According to HSE06, B4N2PAs (space group P3m1) (+2.25% shear strain between [11-20] and [0001]) has a lowest optical phonon at the zone centre (negative if imaginary) of 135.2 cm⁻¹. According to r2SCAN, InCd2AgS4 (space group I-42m, #121) (at 3 GPa) has a lowest optical phonon at the zone centre (negative if imaginary) of 33.41 cm⁻¹. At the r2SCAN level, FrKF2 (space group R-3m) (-3.6% biaxial strain in the (0001) plane) shows a lowest optical phonon at the zone centre (negative if imaginary) of 67.73 cm⁻¹, a mean electronic relative permittivity of 2.319, a long-wavelength refractive index (mean over directions) of 1.523 and a birefringence (extraordinary less ordinary index) of -0.038. According to PET-MAD-S 1.6 (machine-learned potential), Rb2CsBr3 (space group P-3m1, #164) (lattice parameters set to CsRb2Cl3 values) has a lowest optical phonon at the zone centre (negative if imaginary) of 56.02 cm⁻¹. According to PBEsol, InSrO6I (space group P312, #149) has a lowest optical phonon at the zone centre (negative if imaginary) of 96.49 cm⁻¹, a mean electronic relative permittivity of 3.492, a long-wavelength refractive index (mean over directions) of 1.869 and a birefringence (extraordinary less ordinary index) of -0.168. According to PBEsol, GaCa3O (space group Pm-3m, #221) (biaxial ε_∥ = -1.6%, (001) plane) has a lowest optical phonon at the zone centre (negative if imaginary) of 111.5 cm⁻¹. According to HSE06, InGa3P2Sb2 (space group Pm) (-3% uniaxial strain along [100]) has a lowest optical phonon at the zone centre (negative if imaginary) of 19.49 cm⁻¹. According to r2SCAN, Ga2AgZr (space group P4/mmm, #123) (at 4.5 GPa) has a lowest optical phonon at the zone centre (negative if imaginary) of 98.44 cm⁻¹. At the PBEsol level, MgSrBaB2S6 (space group Cm, #8) (biaxial ε_∥ = -2%, (100) plane) shows a lowest optical phonon at the zone centre (negative if imaginary) of -56.24 cm⁻¹, a mean electronic relative permittivity of 5.460 and a long-wavelength refractive index (mean over directions) of 2.337. According to PBEsol, Ge3SiO8 (space group Immm) has a lowest optical phonon at the zone centre (negative if imaginary) of 165.0 cm⁻¹, a mean lattice thermal conductivity at 300 K of 32.29 W/(m K) and a mean lattice thermal conductivity at 300 K with a single isotope of each element of 33.65 W/(m K). At the HSE06 level, PdCo2FeN (space group P4/mmm, #123) shows a lowest optical phonon at the zone centre (negative if imaginary) of 153.7 cm⁻¹. According to PBEsol, ordered KCaP0.5As0.5 (space group P4mm, #99) has a lowest optical phonon at the zone centre (negative if imaginary) of 50.02 cm⁻¹, a mean electronic relative permittivity of 5.740 and a long-wavelength refractive index (mean over directions) of 2.396. According to LDA, BiZnBr (space group Cmcm, #63) (lattice parameters set to ZnBiI values) has a lowest optical phonon at the zone centre (negative if imaginary) of 19.14 cm⁻¹. According to HSE06, Ni2ZrSi2 (space group I4/mmm, #139) (biaxial ε_∥ = +2.4%, (001) plane) has a lowest optical phonon at the zone centre (negative if imaginary) of 160.7 cm⁻¹. At the HSE06 level, ordered Cd0.75Hg0.25Te (space group R3m, #160) shows a lowest optical phonon at the zone centre (negative if imaginary) of 21.88 cm⁻¹. At the r2SCAN level, ordered Cd0.5Zn0.5S0.875Se0.125 (space group P3m1, #156) shows a lowest optical phonon at the zone centre (negative if imaginary) of 20.49 cm⁻¹.